{"compound": "monoclinic F₂H₄KNa₅", "space_group": "Cm, #8", "method": "DFT (r2SCAN)", "mean separation ⟨d⟩ between potassium and its 6 closest neighbors [Å]": 2.572, "mean separation ⟨d⟩ between sodium and its 6 closest neighbors [Å]": 2.411}
{"compound": "monoclinic K₂LaO₄Y", "space_group": "P2/m, #10", "method": "hybrid DFT (HSE06)", "mean separation ⟨d⟩ between potassium and its 6 closest neighbors [Å]": 2.839}